First-principles data

With DFT (r2SCAN), we obtain for Sn2Ge4Si3C3 (Cm) a mean nearest-neighbour (NN) separation for germanium of 2.069 angstrom and a mean nearest-neighbour (NN) separation for tin of 2.286 angstrom.

Calculations on Si3Ge2C (Imm2) with DFT (r2SCAN) yield a mean nearest-neighbour (NN) separation for germanium of 2.343 angstrom.